Ba2HfS4 (space group I4/mmm), biaxially strained by -1.5% in the (100) plane by PET-MAD-S 1.6 (machine-learned potential) -> volume 27 Å³/atom
ordered Sn0.25Ge0.375Si0.375 (space group Cm), uniaxial strain ε = -2.4% along [100] by PBEsol -> volume 24 Å³/atom
PbZnO2 (space group R-3m) by rev-vdW-DF2 -> volume 16 Å³/atom
SnSi3CGe3 (space group Pmm2) by PBEsol -> volume 19 Å³/atom